Simulation summary

1. wurtzite MgO (P63mc): MS2 calculated band gap 3.8 eV; vs lab value: MgO (rock-salt, Fm-3m): band gap = 7.8 eV (approximate)